At the MACE-MPA-0 (machine-learned potential) level, Zn2SnCuO4 (space group P2/m, #10) shows a polycrystalline shear modulus in the Voigt-Reuss-Hill approximation of 44.86 GPa, a Young's modulus (Voigt–Reuss–Hill average) of 119.4 GPa, a Poisson's ratio ν_H in the Hill approximation of 0.331, a longitudinal sound velocity v_l (polycrystalline) of 5.492 km/s, a v_t (polycrystal) of 2.759 km/s and an elastic-constant Debye temperature T_D of 389.0 K.
At the HSE06 level, TiW2SiC4 (space group P3m1, #156) shows a mean atomic volume of 12.1 Å^3/atom.
At the HSE06+D3(BJ) level, Zr3HfSTe7 (space group P3m1, #156) (-0.8% biaxial strain in the (0001) plane) shows a D(E) averaged from about 0.4 eV below to about 0.4 eV above E_F of 0.177 states/eV per atom.
According to r2SCAN, Al2In4NAs5 (space group Pm, #6) has a mean bond length between the As site and its 4 nearest neighbours of 2.556 Å.